According to PBE-D3(BJ), STF-framework SiO₂ at a temperature of 320 K and a pressure of 2 bar has an energy relative to quartz of 10.8 kJ/mol per T.
At the PBE-D3(BJ) level, CAN-type AlPO4 at 360 K and 3.6 bar shows an energy relative to quartz of 10.4 kJ/mol per T.
At the PBE-D3(BJ) level, GeO₂ with the CAN topology at 320 K and 6 bar shows an energy relative to quartz of 13.0 kJ/mol per T.